MnFePd2Ni4 in Pm, no. 6 was studied in GGA-PBEsol, where its ΔEf equals -0.07 eV/atom.